Calculated properties

Task: estimate the r2SCAN+U result for Mn2ZnBa6Cl6F12 [#147].
Answer: Cl 3p orbital occupancy per atom 5.7, occupied Cl 3p band center relative to the valence band maximum -2.07 eV, F 2p orbital occupancy per atom 5.8 and occupied F 2p band center relative to the valence band maximum -3.43 eV